We ran optB88-vdW on a sheet of 1T-TaS2 (4 layers thick) and found that its mean density of states in a window of roughly ±0.2 eV centred on E_F is 0.523 states/eV per atom.